Relaxed structures from a DFT study of N on O's site near the interface of Al2O3 on Al0.25Ga0.75N(0001)

They can include metastable forms and reference structures, such as a clean host or a free molecule. Learned potentials proposed many of the starting structures, and made any amorphous part.

A periodic cell (Al142Ga112H8N151O157, charge +1), relaxed in HSE06:
570
Lattice="11.037 11.47 0 -11.92 11.47 0 -0.3357 -0.4538 23.5157" pbc="T T T"
N -8.44 12.368 0.013
N 3.038 12.368 0.02
N 5.123 14.669 0.046
N 2.533 4.01 0.121
N -0.531 4.802 0.12
N -3.64 5.502 0.072
N 0.792 10.099 0.062
N -3.201 13.867 0.136
N -6.364 14.651 0.056
N 2.075 15.479 0.114
N -0.994 16.284 0.102
N 0.367 21.593 0.066
N 0.353 1.701 0.208
N 4.721 6.304 0.211
N -4.563 8.599 0.186
N 6.883 8.702 0.25
N -0.101 13.166 0.199
N 8.278 13.883 0.161
N 4.264 17.77 0.205
N 1.732 7.09 0.283
N -1.441 7.847 0.326
N -7.538 9.339 0.252
N 3.934 9.348 0.265
N -2.365 10.92 0.318
N 9.112 10.948 0.338
N -5.392 11.641 0.318
N 6.079 11.68 0.331
N 1.292 18.568 0.287
N -1.824 19.395 0.395
Al -6.775 12.911 0.735
Al 4.716 12.958 0.736
Ga -9.746 13.663 0.731
Ga 1.732 13.661 0.724
Ga -4.637 14.979 0.722
Ga 6.898 15.2 0.691
Ga -1.01 3.019 0.76
Ga 4.309 4.488 0.781
Ga 1.216 5.265 0.806
Ga -1.913 6.005 0.812
Ga -4.946 6.768 0.781
Ga 6.493 6.903 0.815
Ga -8.912 10.638 0.762
Ga 2.55 10.64 0.764
Ga -0.526 11.347 0.804
Ga -1.438 14.497 0.752
Ga 3.867 15.949 0.768
Ga 0.777 16.739 0.794
Ga -2.265 17.569 0.835
Ga -0.966 22.831 0.815
Al 3.477 7.592 0.85
Ga 0.349 8.361 0.855
Ga -2.817 9.089 0.898
Ga 8.662 9.141 0.93
Al -5.821 9.835 0.861
Al 5.628 9.908 0.893
Al -3.636 12.158 0.881
Al 7.833 12.211 0.891
Al 3.046 19.052 0.85
Ga -0.044 19.873 0.882
N -4.521 15.232 2.64
N -0.97 2.982 2.712
N 4.308 4.508 2.732
N -4.963 6.808 2.736
N 6.514 6.82 2.744
N 3.392 7.574 2.737
N -5.824 9.902 2.746
N -8.929 10.683 2.723
N 2.537 10.683 2.725
N -0.541 11.383 2.747
N -6.753 12.878 2.674
N 4.716 12.882 2.681
N -9.771 13.652 2.704
N 1.7 13.652 2.699
N -1.412 14.456 2.699
N 6.946 15.208 2.691
N 3.862 15.974 2.727
N 2.953 19.042 2.736
N 1.233 5.314 2.759
N -1.874 6.023 2.766
N 0.385 8.318 2.795
N -2.761 9.101 2.814
N 8.716 9.112 2.84
N 5.638 9.921 2.775
N 10.944 11.385 2.758
N -3.686 12.169 2.753
N 7.79 12.167 2.769
N 0.787 16.787 2.75
N -2.313 17.501 2.764
N -0.04 19.798 2.817
Al -5.424 11.659 3.34
Al -8.486 12.413 3.343
Al 2.991 12.415 3.341
Ga -6.302 14.68 3.321
Ga 5.187 14.68 3.325
Ga 2.099 15.458 3.344
Ga 0.358 1.712 3.361
Ga 2.537 3.988 3.35
Ga -0.537 4.758 3.385
Ga -3.654 5.512 3.36
Ga 4.739 6.301 3.363
Al 1.673 7.056 3.377
Ga -1.417 7.814 3.385
Ga -4.532 8.585 3.406
Ga 6.94 8.614 3.42
Ga -7.616 9.376 3.35
Ga 3.85 9.384 3.36
Ga 0.798 10.126 3.4
Ga -2.319 10.895 3.394
Ga 9.158 10.914 3.408
Al 6.05 11.679 3.356
Ga -0.081 13.176 3.353
Ga -3.177 13.954 3.352
Ga 8.284 13.961 3.36
Ga -0.971 16.229 3.384
Ga -4.09 17.009 3.359
Ga 4.306 17.763 3.355
Al 1.241 18.525 3.382
Ga -1.849 19.307 3.392
Ga 0.367 21.608 3.412
N -5.401 11.658 5.237
N 0.31 1.733 5.316
N -2.7 2.487 5.318
N 2.542 3.986 5.299
N -0.554 4.716 5.343
N -3.671 5.552 5.313
N -6.687 6.322 5.311
N 4.791 6.325 5.313
N 1.661 7.044 5.275
N -1.447 7.846 5.334
N -7.642 9.396 5.299
N 3.831 9.397 5.307
N 0.819 10.136 5.344
N -2.311 10.848 5.343
N 6.075 11.663 5.253
N -8.517 12.378 5.256
N 2.956 12.376 5.258
N -0.136 13.201 5.309
N -3.144 13.96 5.3
N -6.272 14.696 5.268
N 5.198 14.694 5.282
N 2.096 15.455 5.296
N -0.997 16.187 5.337
N -4.113 17.024 5.302
N 1.222 18.512 5.278
N -1.887 19.319 5.338
N -4.493 8.57 5.355
N 6.982 8.575 5.364
N -10.655 10.14 5.353
N 9.169 10.853 5.356
Ga 2.093 2.202 5.948
Ga -4.069 3.743 5.921
Ga 4.316 4.517 5.891
Ga -1.878 6.034 5.924
Al -4.951 6.812 5.911
Al 6.526 6.819 5.913
Ga -8.05 7.589 5.917
Ga 3.422 7.593 5.922
Ga 0.343 8.335 5.939
Al -2.748 9.093 5.932
Al 8.731 9.098 5.937
Ga -5.849 9.875 5.913
Ga 5.624 9.883 5.922
Al -8.928 10.641 5.928
Al 2.544 10.642 5.93
Ga -3.638 12.158 5.922
Ga 7.84 12.163 5.935
Ga -6.745 12.907 5.898
Ga 4.727 12.911 5.908
Ga 1.65 13.671 5.946
Al -1.418 14.437 5.944
Ga -4.507 15.215 5.918
Ga 3.874 15.985 5.893
Ga -2.316 17.508 5.923
Ga -0.093 19.807 5.939
Ga -0.092 -0.069 5.97
Al -0.979 2.968 5.95
Ga 1.218 5.263 5.953
Ga -0.535 11.397 5.963
Ga 0.78 16.731 5.953
N 4.27 4.502 7.828
N -4.946 6.812 7.799
N 6.533 6.813 7.797
N -2.726 9.106 7.827
N 8.752 9.106 7.831
N -8.911 10.613 7.825
N 2.564 10.614 7.829
N -6.759 12.923 7.846
N 3.827 15.971 7.832
N -0.058 -0.044 7.924
N 2.057 2.234 7.923
N -0.981 2.912 7.86
N -4.043 3.707 7.872
N 1.251 5.232 7.927
N -1.862 6.018 7.865
N -8.045 7.627 7.868
N 3.431 7.628 7.872
N 0.348 8.321 7.887
N -5.892 9.883 7.859
N 5.583 9.884 7.867
N -0.5 11.425 7.919
N -3.635 12.183 7.878
N 7.841 12.183 7.891
N 4.716 12.922 7.858
N 1.615 13.703 7.922
N -1.422 14.381 7.851
N -4.482 15.178 7.863
N 0.809 16.701 7.926
N -2.303 17.488 7.86
N -0.093 19.791 7.886
Ga -6.72 6.302 8.415
Ga 4.757 6.305 8.414
Ga -4.517 8.623 8.438
Ga 6.96 8.626 8.442
Ga -6.293 14.712 8.435
Ga 5.185 14.711 8.444
Al 0.328 1.696 8.544
Al -2.731 2.457 8.464
Al 2.571 3.976 8.478
Ga -0.572 4.725 8.507
Ga -3.638 5.528 8.47
Ga 1.678 7.059 8.511
Ga -1.421 7.799 8.506
Al -7.62 9.383 8.466
Al 3.855 9.385 8.473
Ga -10.67 10.101 8.535
Ga 0.808 10.1 8.539
Ga -2.284 10.892 8.5
Ga 9.193 10.893 8.505
Ga -5.418 11.667 8.496
Ga 6.058 11.669 8.508
Ga -8.525 12.397 8.505
Ga 2.953 12.397 8.514
Al -0.111 13.164 8.541
Al -3.17 13.926 8.454
Al 2.131 15.444 8.479
Ga -1.013 16.194 8.502
Ga -4.079 17.001 8.466
Ga 1.239 18.529 8.506
Ga -1.862 19.271 8.504
N -2.702 2.476 10.346
N -6.708 6.278 10.335
N 4.77 6.281 10.333
N -3.14 13.946 10.333
N 2.653 3.983 10.389
N -3.667 5.538 10.418
N -4.538 8.7 10.371
N 6.939 8.701 10.376
N -7.622 9.415 10.361
N 3.855 9.416 10.37
N -2.262 10.887 10.448
N -6.315 14.742 10.368
N 5.164 14.741 10.38
N 2.213 15.45 10.389
N -4.108 17.01 10.411
N -1.857 19.233 10.45
N 0.303 1.684 10.493
N -0.602 4.701 10.477
N 1.695 7.03 10.484
N -1.416 7.763 10.453
N -10.629 10.045 10.498
N 0.852 10.046 10.504
N 9.215 10.886 10.451
N -5.454 11.677 10.458
N 6.022 11.678 10.47
N -8.552 12.363 10.471
N 2.927 12.363 10.483
N -0.135 13.153 10.491
N -1.042 16.172 10.47
N 1.255 18.5 10.478
Ga -4.074 3.719 10.925
Ga 1.235 5.201 10.892
Ga -4.513 15.189 10.906
Ga 0.796 16.671 10.885
Al -1.021 2.935 11.043
Al 4.385 4.564 10.98
Ga -4.973 6.868 10.957
Ga 6.504 6.868 10.958
Ga -7.98 7.598 10.969
Ga 3.497 7.599 10.973
Ga -2.73 9.109 11
Ga 8.748 9.109 11
Al -5.883 9.908 10.983
Al 5.595 9.91 10.994
Ga -3.635 12.165 11.048
Ga -6.794 12.982 11.012
Ga 4.684 12.984 11.032
Al -1.458 14.404 11.034
Al 3.944 16.031 10.989
Ga 2.084 2.23 11.057
Ga 0.341 8.256 11.146
Al -8.925 10.601 11.1
Al 2.555 10.602 11.114
Ga 7.842 12.164 11.059
Ga 1.646 13.701 11.067
Ga -0.099 19.726 11.141
Ga -1.94 6.012 11.17
Ga -11.978 11.287 11.182
Ga -0.498 11.287 11.185
Ga -2.379 17.483 11.162
H -3.593 12.213 12.588
H 7.888 12.199 12.6
O 1.154 4.982 12.722
O -4.871 7.346 12.722
O 6.604 7.342 12.724
O -6.144 9.902 12.723
O 5.334 9.903 12.735
O -4.583 14.828 12.733
O -7.175 16.229 12.744
O 0.724 16.452 12.713
O -7.594 7.475 12.771
O 3.884 7.476 12.776
O -2.403 8.956 12.822
O -7.179 13.476 12.829
O 6.895 14.831 12.759
O 4.298 16.221 12.756
O -2.846 20.423 12.822
O -1.072 2.971 12.87
O -8.889 10.775 12.894
O 2.596 10.78 12.912
O 4.303 13.479 12.854
O -1.507 14.437 12.859
O 1.874 2.415 12.982
O -2.472 6.108 13.006
O 0.238 7.867 13.048
O -0.236 10.72 12.993
O 1.443 13.89 12.991
O -2.911 17.579 12.996
O -0.201 19.336 13.043
O -0.681 22.19 12.989
Al -3.314 7.644 13.555
Al -6.228 14.839 13.603
Al 5.253 14.841 13.636
Al -3.756 19.109 13.552
Al 0.514 3.55 13.664
Al -6.149 8.289 13.69
Al 5.329 8.289 13.696
Al -3.159 14.296 13.724
Al 0.077 15.024 13.661
Al -2.72 2.837 13.753
Al 4 6.035 13.794
Al 0.837 6.364 13.786
Al -7.318 10.725 13.823
Al 4.168 10.729 13.847
Al 3.561 17.505 13.794
Al 0.404 17.833 13.776
Al -0.895 9.185 13.944
Al -1.337 20.653 13.939
Al -8.593 13.605 13.96
Al 2.89 13.615 13.989
Al -10.337 11.138 14.184
Al 1.15 11.137 14.192
O -0.366 5.356 14.604
O 2.415 6.16 14.648
O -3.214 12.736 14.622
O 8.257 12.739 14.635
O -0.796 16.808 14.584
O 1.976 17.63 14.644
Al -2.148 5.697 14.791
O 6.976 8.548 14.755
O -4.505 8.554 14.753
O -6.365 11.852 14.805
O 5.116 11.858 14.832
O -7.779 14.979 14.812
Al -2.576 17.161 14.773
O -6.369 6.775 14.913
O 5.108 6.771 14.92
O -7.233 9.298 14.86
O 4.259 9.297 14.88
O 3.715 14.982 14.853
O -1.884 7.592 14.989
O -8.807 12.128 14.972
O 2.675 12.138 14.999
O -2.898 15.414 15.018
O -2.317 19.057 14.982
O 0.45 0.784 15.073
O -2.451 3.947 15.053
O 0.761 9.634 15.128
O -1.988 10.183 15.117
O 9.491 10.18 15.117
O 0.015 12.256 15.069
O -5.226 14.355 15.055
O 6.255 14.365 15.098
O 0.31 21.102 15.121
Al -1.736 11.903 15.255
Al 9.734 11.902 15.264
O 0.837 3.342 15.4
Al -4.865 12.537 15.421
O 0.407 14.806 15.398
O -3.953 5.842 15.538
Al 6.615 12.541 15.453
O -4.386 17.311 15.529
Al -3.46 9.531 15.836
Al 8.02 9.526 15.835
Al -4.962 7.232 16.006
Al 6.52 7.225 16.005
Al -4.413 15.586 16.136
Al -3.973 4.128 16.186
Al -0.123 4.733 16.331
Al -7.394 12.2 16.334
Al -0.539 16.194 16.313
Al 2.36 6.333 16.418
O -4.2 10.999 16.4
O 7.287 10.988 16.411
Al 4.088 12.204 16.369
Al 1.926 17.804 16.413
Al -7.445 9.015 16.546
Al -7.596 15.303 16.542
Al 0.545 1.924 16.553
Al 4.05 9.006 16.569
Al 0.121 13.383 16.558
Al 3.916 15.312 16.593
O -8.958 8.085 16.73
O 2.531 8.081 16.741
O -1.162 1.268 16.787
O -1.73 5.684 16.83
Al 1.003 9.093 16.776
O -1.595 12.734 16.782
O -2.154 17.142 16.792
Al 0.552 20.556 16.766
O 0.749 6.122 16.88
Al -1.83 7.464 16.905
O 0.309 17.598 16.858
Al -2.27 18.925 16.89
O -3.486 8.168 16.982
O -5.766 12.791 17.023
O -3.922 19.629 16.979
O 5.723 12.77 17.06
O -8.117 13.708 17.093
O 3.387 13.717 17.146
O -6.167 7.939 17.223
O 5.335 7.926 17.248
O -6.009 15.857 17.155
O 5.491 15.876 17.237
O 3.267 5.086 17.282
O -0.659 8.76 17.302
O -7.529 10.646 17.293
O 3.971 10.637 17.314
O 2.826 16.566 17.293
O -1.109 20.219 17.303
O -0.208 3.399 17.556
O -0.644 14.875 17.554
O -3.423 15.148 17.626
O -2.986 3.691 17.673
Al -4.757 11.742 17.918
Al 6.732 11.703 17.943
Al -2.305 13.834 17.941
Al -1.873 2.367 17.956
O -10.402 12.793 18.002
O 1.071 12.787 18.009
O -9.926 9.788 18.36
O 1.584 9.787 18.369
Al -2.814 16.69 18.49
Al -2.402 5.236 18.56
O -3.436 12.561 18.646
O 8.046 12.547 18.653
Al -8.725 13.668 18.747
Al 2.832 13.694 18.826
O -1.75 7.119 18.871
Al -6.422 7.577 18.943
Al -6.087 15.984 18.936
O -2.217 18.533 18.854
Al 5.098 7.561 18.975
Al -1.199 9.183 18.976
Al -1.632 20.686 18.962
O 5.924 10.628 19.101
O -5.582 10.697 19.082
Al -10.403 11.367 19.103
Al 1.085 11.368 19.103
Al 5.443 16.013 19.055
O 2.09 3.579 19.213
Al 2.917 5.203 19.237
O -2.795 10.007 19.218
O 8.688 9.985 19.235
Al 4.094 10.548 19.225
Al -7.403 10.558 19.205
O -0.628 10.9 19.182
O 1.66 15.048 19.231
Al 2.475 16.683 19.244
O -1.082 22.395 19.176
Al 0.26 3.362 19.341
O 4.651 5.893 19.29
O -7.751 8.722 19.268
O 3.764 8.705 19.288
Al -0.167 14.81 19.336
O 4.196 17.386 19.305
O 1.687 6.549 19.366
O 1.218 18.019 19.362
O -0.934 2.056 19.491
O -0.842 4.839 19.501
Al 1.954 8.351 19.533
Al -2.074 11.836 19.548
O -8.538 11.983 19.466
O 2.967 11.982 19.477
O -1.37 13.512 19.474
O -7.156 14.636 19.474
O 4.342 14.662 19.54
O -1.303 16.284 19.516
O -4.434 16.554 19.459
Al 1.487 19.822 19.526
O -3.954 5.115 19.577
Al 9.396 11.854 19.579
Al -0.184 6.567 19.696
Al 7.128 9.524 19.75
Al -4.375 9.594 19.718
Al -0.651 18.034 19.702
O -4.999 8.008 19.81
O 6.551 7.907 19.871
O 0.125 8.417 19.96
O -0.346 19.888 19.955
O -10.351 11.109 21.017
O 1.142 11.117 21.019
O 0.539 3.525 21.224
O 3.054 5.02 21.17
O -7.511 10.526 21.189
O 3.983 10.524 21.201
O -5.231 13.461 21.213
O 6.26 13.468 21.237
O 0.083 14.986 21.223
O 2.591 16.509 21.176
O -9.449 8.575 21.347
O -2.641 11.975 21.28
O 8.828 11.975 21.3
Al -6.74 14.297 21.323
Al -4.385 16.353 21.25
O 2.044 8.581 21.353
O -8.519 13.663 21.429
O 2.953 13.67 21.428
Al 4.774 14.328 21.424
O -3.02 15.173 21.442
O -6.155 16.069 21.425
O 5.342 16.151 21.426
O -2.554 3.762 21.482
Al -3.898 5.042 21.516
O -0.67 6.28 21.46
O 7.253 9.596 21.518
O -4.256 9.669 21.491
Al -8.754 11.834 21.542
Al 2.738 11.842 21.547
O -1.139 17.749 21.462
O -3.472 6.84 21.608
O 4.798 7.542 21.617
O -6.669 7.557 21.602
O -1.46 9.183 21.619
Al 0.471 9.512 21.624
Al 0.015 20.971 21.635
Al -0.897 4.461 21.719
Al -3.607 13.457 21.741
Al 1.784 15.023 21.741
Al -1.363 15.926 21.684
O -1.923 20.613 21.651
Al 2.231 3.55 21.75
Al -4.867 7.987 21.754
Al 7.878 13.503 21.781
Al 4.476 5.787 21.854
Al 6.586 7.943 21.854
Al -7.824 8.917 21.898
Al 3.66 8.921 21.914
Al 4.015 17.281 21.852
Al -1.859 7.449 22.014
Al -2.737 10.372 22.014
Al 8.74 10.369 22.037
N -4.052 17.97 22.064
Al -2.319 18.879 22.103
H 0.008 1.223 22.704
H -0.435 12.691 22.695
H 1.364 6.662 22.78
H -5.706 11.16 22.81
H 5.768 11.194 22.823
H 0.925 18.15 22.784
N -4.283 17.068 23.356
